| crystal | symmetry | case | theory | remark | result |
|---|---|---|---|---|---|
| oxygen vacancy in amorphous InGaZnO4 (cooling rate 3 K/ps) | - | Fermi level at the conduction band minimum, against ½O2 | r2SCAN | a learned potential made the glass; not checked against measurements | standard deviation among samples of the sum E_f(most stable site) + long-range Em, charge +2 0.18 eV |
| methylated amorphous SiO2 (a model of SiOCH), with 2.8 Si-CH3 and 1.4 OH per nm² | - | reaction C8H18O3P* + H2 → OctPO3H2 + H* at a full inhibitor layer of octylphosphonic acid (bound by OctPO3H2 + OH* → PC8H18O3* + H2O; 0.7 per nm²), 1.45 nm² cell, gas at 10 Pa | transition-state theory on optB88-vdW//r2SCAN+rVV10 | r2SCAN+rVV10 missed its lab check on layers' densities and losses; one patch of a glass that a learned potential made; the slab may have a lower form | base-10 logarithm of the product desorption rate constant in s⁻¹ at 250 °C 10.9 |
| amorphous 3:1:1 indium-gallium-zinc oxide | - | In atom (bonded to 5 O; 3.83 Å from the defect) at an O vacancy holding one H (charge +1; as H on metal; the missing O was bonded to 1 In and 3 Zn; nearest metals In at 2.0 Å, Zn at 2.1 Å, Zn at 2.2 Å, Zn at 2.7 Å and Zn at 3.2 Å) | LAK on r2SCAN geometries | such values missed their lab check, which had only other elements; a learned potential made the glass | ¹¹⁵In NQCC (C_Q) 207 MHz |
| the gas-phase dissociative ionization e⁻ + TiH3(SH) → TiH2(SH)⁺ (rearranged) + H + 2 e⁻ | - | - | r2SCAN-D4//ωB97X-D3(BJ) | not checked against measurements | thermochemical threshold at 0 K 9.64 eV |
| Ti3SiC2 | P63/mmc | r2SCAN structure | r2SCAN + Boltzmann transport with a constant mean free path | this method missed its lab check | 295 K Hall concentration (unsigned, from the mean Hall coefficient) 4.39 ×10²² cm⁻³; Hall mobility per nanometre of carrier mean free path (T = 295 K) 0.946 cm²/Vs |
| polar o-ZrO2 with 6.25% of the cations replaced by Gd and 1.56% of the O sites left vacant as compensation | - | (001) film at +3% biaxial strain, one quasi-random Zr30Gd2O63 cell, uniform polarization reversal with the polar and spacer layers swapping roles | HSE06 on r2SCAN+rVV10 geometries | 4f levels left out | calculated VBM–CBM gap (at the transition state) 5.1 eV |
| wurtzite Ga0.75Sc0.25N with Y on 16.7% of the cation sites | - | stress-free, one quasi-random Ga28Sc12Y8N48 cell, uniform polarization reversal through the layered hexagonal structure | r2SCAN | the same calculation in r2SCAN+rVV10 missed its lab check; real films switch at far lower fields | intrinsic coercive field for forward switching, from the steepest slope of the energy path 16.8 MV/cm; Ec (intrinsic, max. path slope, backward) 17.9 MV/cm |
| Ga2O3 in the amorphous state | - | Ga atom (bonded to 4 O; to 5 O without the defect; 3.86 Å from the defect) at an O vacancy holding one H (charge +1; as H on metal; the missing O was bonded to 3 Ga; nearest metals Ga at 1.7 Å, Ga at 1.9 Å, Ga at 2.1 Å, Ga at 3.3 Å and Ga at 3.4 Å) | HSE06 on r2SCAN geometries | such values missed their lab check; a learned potential made the glass | ⁷¹Ga QCC (C_Q) -28.4 MHz |
| amorphous In-Ga oxide (In:Ga = 1:2) | - | O atom (bonded to 2 In and 1 Ga; 2.72 Å from the defect) at interstitial H (charge -1; as H on metal; nearest metals In at 1.8 Å, Ga at 2.1 Å, Ga at 3.1 Å, Ga at 3.4 Å and Ga at 3.7 Å) | r2SCAN | such values missed their lab check; a learned potential made the glass; usually not the lowest form at this charge | C_Q(¹⁷O) 6.84 MHz; EFG asymmetry parameter η 0.44 |
| In_BV_N centre in freestanding single-layer hexagonal BN | - | - | r2SCAN+rVV10 | the conduction band edge is a weakly bound state; such values missed their lab check | donor level (+/0) below Ec 4.16 eV; acceptor level (0/−) below Ec 2.26 eV |
| the reaction Ru(CH2CHCHCH2)* → Ru(CH2CHCHCH)* + H* on Ru(0001) precovered with 11.8 O per nm² | - | 1.02 nm² cell | rev-vdW-DF2 | this method missed its lab check on clean surfaces' barriers; the barrier may be too high, as the path starts above the reactants' lowest state; it binds differently on the clean surface | change in transition-state energy from the clean surface, with both energies relative to the gas 1.80 eV |
| Sr + La system (two neutral atoms in free space) | - | lowest electronic state found | scalar-relativistic r2SCAN | - | highest occupied molecular orbital (HOMO) energy at r = 0.8 Å -2.65 eV; highest occupied molecular orbital (HOMO) energy at r = 0.9 Å -3.00 eV; highest occupied molecular orbital (HOMO) energy at r = 1 Å -3.23 eV; highest occupied molecular orbital (HOMO) energy at r = 1.1 Å -3.56 eV; highest occupied molecular orbital (HOMO) energy at r = 1.2 Å -3.20 eV; highest occupied molecular orbital (HOMO) energy at r = 1.3 Å -3.77 eV |
| substitutional Ni on one Al site 2.3 Å below the Al-terminated θ-CuAl2(001) surface | - | - | RPBE on rescaled rev-vdW-DF2 geometries | the same calculation in rev-vdW-DF2 missed its lab check on pure metals | E_f(Ni_Al) referenced to solid Al and FM bulk Ni -0.15 eV; energy change on moving the impurity to this site from an equivalent site 4.7 Å below the surface -0.09 eV |
| gas-phase dissociative ionization e⁻ + Et2S → CH3CH2S + C2H5⁺ + 2 e⁻ | - | parent molecule: diethyl sulfide | ωB97M-V//ωB97X-D3(BJ) | not checked against measurements | thermochemical threshold at 0 K 11.04 eV |
| amorphous In-Zn oxide (In:Zn = 1:1) | - | In atom (bonded to 6 O at 2.11 to 2.31 Å), defect-free, quenched sample 3 | r2SCAN with semicore states | such values missed their lab check, which had only other elements; a learned potential made the glass; the sign means little, as η is near 1 | ¹¹⁵In NQCC (C_Q) 178 MHz |
| [Pb(NH3)5]²⁺(aq) + NH3(aq) ⇌ [Pb(NH3)6]²⁺(aq) | - | - | ωB97M-V/SMD//B3LYP-D4 with 12 explicit outer waters | this method missed its lab check; the method's mean absolute error on like measurements is 1.8 log units; a species often fell apart among outer waters | log stability constant (log₁₀ K) at 25 °C -3.0; standard Gibbs energy of reaction (ΔrG°) at 25 °C 17.2 kJ/mol |